DFT results

## Si(001)-(2×1) surface covered with adsorbed hydrogen, band of the antisymmetric B-H stretch of BH2 bonded to Ge and Si (one mode per cell) at the reacting site after the step BH3(g) + H* → BH2* + H2(g) (at a surface Ge atom next to Si), 2.4 nm² cell
r2SCAN+rVV10 results
remark: the product may have lower forms
mean internuclear distance r of the bonds taking part in the stretch: 1.190 Å
Cartesian harmonic force constant k coupling the two atoms along their bond: 22.3 eV/Å²

## SiO2 (amorphous, surface OH: 4.1 nm⁻²), band of the Hf-N stretch of N bonded to two C and Hf (mixed with the skeletal bend at N bonded to two C and Hf; one mode per cell) at the reacting site after the step O-H* + O-Hf(C5H5)(NMe2)2* → (O)2Hf(C5H5)(NMe2)* + HNMe2 (earlier: HfCp(NMe2)3 binds at O-H and loses NMe2 as HNMe2), 1.5 nm² cell
GGA-PBEsol results
remark: one small patch, and a learned potential made the glass; the product may have lower forms
mean internuclear distance r of the bonds taking part in the stretch: 2.081 Å

## β-Si3N4(0001) with NH2 and NH coverages of 6.0 and 6.0 nm⁻², band of the C-H stretch of CH3 bonded to N (mixed with the symmetric C-H stretch of CH2 bonded to C and N; the 4th highest in wavenumber of 4 such; 2 modes per cell) at the reacting site after the step N-H* + Hf(NEtMe)4 → N-Hf(NEtMe)3* + HNEtMe, 1.5 nm² cell
rev-vdW-DF2 results
remark: the product may have lower forms
mean internuclear distance r of the bonds taking part in the stretch: 1.114 Å

## AlN(10-10) surface with each top-layer Al capped by one NH2 and each top-layer N by one H, band of the Mo-Cl stretch of Cl bonded to Mo (one mode per cell) at the reacting site after the step N-H* + MoO2Cl2 → N-MoO2Cl* + HCl, 0.9 nm² cell
GGA-PBEsol results
remark: the product may have lower forms
mean internuclear distance r of the bonds taking part in the stretch: 2.373 Å